Simulation summary

formula & case & functional & remark & absolute vacuum-level difference between the two surfaces [eV] \\
\hline
free-standing (110) film of zinc blende ZnO (F-43m) that is 10 cation layers thick & 3 HF adsorbed per side per 58 Å², (2×2) surface unit cell, indices of the 4.5 × 4.5 × 4.5 Å bulk cell & r2SCAN on r2SCAN+rVV10 geometries & not checked against measurements; sensitive to the arrangement of H & 0.01 \\
free-standing (-111) slab of monoclinic (P21/c) Hf0.5Zr0.5O2 with 5 cation layers & alternately stacked Hf and Zr planes, NH replacing O at a coverage of 4 per 44 Å² cell on each face & PBEsol on r2SCAN+rVV10 geometries & not checked against measurements; sensitive to the arrangement of H & 0.02 \\
free-standing (100) slab of antipolar orthorhombic (Pbca) HfO2 with 6 cation layers & Miller indices referred to a 10.0 × 5.2 × 5.0 Å cell, under -3% biaxial strain, clean surfaces & r2SCAN on r2SCAN+rVV10 geometries & not checked against measurements; it may have no barrier to the lower form; only metastable & 0.05 \\
free-standing rutile (P42/mnm) GeO2(100) slab with 6 cation layers & double-sided adsorption, 3 HF per side per (2×2) cell of 51 Å² & PBEsol on r2SCAN+rVV10 geometries & not checked against measurements; sensitive to the arrangement of H & 0.52 \\